First-principles data

Within DFT-PBEsol, the band of the O-H stretch of hydrogen-bonded OH bonded to Si (the higher in wavenumber of 2 such; one mode per cell) at the reacting site before the step O-H* + SiMe3(NEt2) → O-SiMe2(NEt2)* + CH4 on amorphous SiO2 with 4.1 OH per nm² (1.5 nm² cell) (remark: one small patch, and a learned potential made the glass) is found to have an average bond length for the stretching mode of 0.991 Å.
The band of the antisymmetric Si-N stretch of N bonded to Hf and two Si (one mode per cell) at the reacting site after the step N-H* + N-Hf(NH2)3* → (N)2Hf(NH2)2* + NH3 (earlier: HfCl4 binds at N-H and loses Cl as HCl, then NH3 replaces the grafted group's Cl with NH2, releasing HCl (three times)) on β-Si3N4(0001) with 6.0 NH2/nm² and 6.0 NH/nm² (1.5 nm² cell) was studied in rev-vdW-DF2 (remark: the product may have lower forms), where its average bond length for the stretching mode equals 1.684 Å.